r2SCAN meta-GGA predicts that a (001) slab of tetragonal KIr2P2 in I4/mmm has a surface energy σ of 0.37 J m-2. r2SCAN meta-GGA predicts that the (0001) surface of HgZr2TiS6 in P-3m1 has a surface energy σ of 0.04 J m-2. r2SCAN meta-GGA predicts that cubic ThMg in Pm-3m has an atomic volume of 28.6 Å³ per atom. Band-to-band tunnelling model with HSE06 gap and PBE momentum matrix elements predicts that 20 µm of 3C-AlGa3N4, doped to 2e15 cm⁻³ (remark: an upper limit) has a log₁₀ of the tunnelling current density Jt at the breakdown voltage of -20 A/cm². r2SCAN meta-GGA predicts that trigonal ReRh2Ir2 in P3m1 has an atomic volume of 14.1 Å³ per atom. VASP (PBEsol, Makov-Payne) gives neighboring F–Ti pair in Y2O3 with F in fourfold coordination at Δμ(O) = −2 eV (remark: Fermi level 2 eV below the conduction edge) an E_form of 0.289 eV. r2SCAN meta-GGA predicts that tetragonal MoRe2AlSi in I4mm has a volumetric mass density of 12.30 g/cm³, a cohesive energy (E_coh) of 6.07 eV per atom and a D(EF) of 0.361 per eV per atom. G0W0@r²SCAN gives trigonal TlGeCl7 in P-3 a computed Eg^G₀W₀ of 4.68 eV. VASP (PBE) gives As in the Si(001) surface at a strain of −3% and Sb chemical potential Δμ = −0.28 eV a surface energy per unit area of 0.649 J m-2, a potential at the clearing threshold of -0.811 eV and a distance from a phase boundary of 0.53 eV. r2SCAN meta-GGA gives monoclinic Ca2Y3H13 in C2/m an atomic volume of 9.9 Å³ per atom. r2SCAN meta-GGA gives hexagonal RbBr2F in P-6m2 a r2SCAN electronic dielectric constant of 2.94. r²SCAN+rVV10 predicts that the (0001) surface of CdI in P-3m1 has a surface energy σ of 0.10 J m-2. rev-vdW-DF2 gives trigonal plumbic oxide (PbO2) in P-3m1 a computed band-gap energy of 0.16 eV. Measurements on PbO2 (β, P42/mnm) find an optical gap of 1.7 eV. VASP (PBEsol with hybrid band edges) predicts that ZnTe grown at 1000 °C (anion share 0.3) with P at a doping level of 10^18.5 cm⁻³ has a log₁₀ of the valence-band hole concentration in cm⁻³ of 18.36, a log10 of the number of compensating elementary charges per cm³ of 16.25, a decimal logarithm of the solubility in atoms per cubic centimetre of 19.32 and a dopant chemical potential relative to saturation of -0.420 eV. Our DFT code (r²SCAN, Freysoldt) predicts that the Sr–vacancy pair in polar HfO2 (four-coordinated vacancy site, Δμ(O) = −4.5 eV) (remark: Fermi level 2 eV below the conduction edge) has an E_form of 2.71 eV. PET-OMat, on slabs that it relaxed and DFT didn't gives monoclinic AgRhF4 in P21/c a mean surface energy γ of the equilibrium morphology, with slab geometries optimised by an ML potential alone of 0.44 J m-2, a fraction of the equilibrium crystal shape covered by its dominant {hkl} family, from slabs relaxed only with a machine-learning potential of 54 %, an equilibrium morphology flatness (slabs optimized with a machine-learning force field alone) of 1.08, a Wulff shape elongation (slabs relaxed with an MLIP only) of 1.23 and a Wulff shape sphericity from slabs relaxed only with a machine-learned potential of 0.88. r²SCAN+rVV10 gives tetragonal SrAg2S2 in I41/amd a computed band-gap energy of 2.38 eV. HSE06+D3 predicts that tetragonal yttrium oxide chloride (YOCl) in P4/nmm has a total magnetic moment per atom of 0.00 μ_B/atom. HSE06 hybrid DFT gives NaLaBe4N4 in I422 a computed minimum direct band gap of 2.99 eV. r²SCAN+rVV10 predicts that BaSnI in P-3m1 has an energy per unit area required to peel a layer from the bulk of 10.1 meV/Å^2. HSE06 hybrid DFT gives Si(111) with mixed H/P/SH termination (1/3 ML each) under +0.5% strain a surface ionization potential of 5.44 eV and an E_vac − E_CBM of 4.35 eV. r²SCAN+rVV10 gives a (10-14) slab of alpha-lithium metagallate a surface energy σ of 1.08 J m-2. VASP (PBEsol with hybrid band edges) gives Ge grown at 450 °C and doped with Ga to 10^20.35 cm⁻³ a log₁₀ of the valence-band hole concentration in cm⁻³ of 20.35. r²SCANh predicts that In2TiO5 in Pnma has a computed minimum direct band gap of 3.64 eV and a volumetric mass density of 6.30 g/cm³. As measured, it has a density of 6280 kg/m³, or 6.28 g/cm³.